{"formula": "monoclinic TbInZrS5", "sg": "P21/c", "xc": "r2SCAN+rVV10", "density [g/cm³]": 4.96, "energy above competing phases [meV/atom]": 37}
{"formula": "hexagonal Fe6Si2B", "sg": "P-62m", "xc": "DFT (r2SCAN)", "density [g/cm³]": 6.94, "energy above competing phases [meV/atom]": -21, "cohesive energy [eV/atom]": 5.10, "states at Fermi level [per eV per atom]": 0.36}
{"formula": "hexagonal Ni2SiO3(O2)", "sg": "P-6m2", "xc": "r2SCAN+U", "density [g/cm³]": 5.02, "energy above competing phases [meV/atom]": 224}
{"formula": "La6CoIn2", "sg": "I4/mmm", "xc": "DFT (r2SCAN)", "density [g/cm³]": 6.50, "energy above competing phases [meV/atom]": 13, "cohesive energy [eV/atom]": 4.03, "states at Fermi level [per eV per atom]": 0.92}
{"formula": "CoSe", "sg": "P42/mnm", "xc": "r2SCAN+rVV10", "density [g/cm³]": 5.33, "cohesive energy [eV/atom]": 4.05, "experimental value": "CoSe (P63/mmc): cohesive energy 721 kJ/mol (heats of formation); CoSe (phase not stated): density 7.65 g/cm³ (hexagonal)"}
{"formula": "Fe4Pt2CuGa", "sg": "I4/mmm", "xc": "DFT (r2SCAN)", "density [g/cm³]": 11.81, "energy above competing phases [meV/atom]": 46, "cohesive energy [eV/atom]": 4.84, "states at Fermi level [per eV per atom]": 0.45}
{"formula": "trigonal Hf3V8Cr", "sg": "P3m1", "xc": "DFT (r2SCAN)", "density [g/cm³]": 8.59, "energy above competing phases [meV/atom]": 50, "cohesive energy [eV/atom]": 4.95, "states at Fermi level [per eV per atom]": 0.90}
{"formula": "LiO2", "sg": "R-3m", "xc": "DFT (r2SCAN)", "density [g/cm³]": 2.39, "energy above competing phases [meV/atom]": 44, "cohesive energy [eV/atom]": 3.38, "states at Fermi level [per eV per atom]": 0.27}